formula  space group  functional  average volume per atom [Å^3/atom]
Tl₂NbBr₂Cl₄  C2/m, #12  r2SCAN+rVV10  28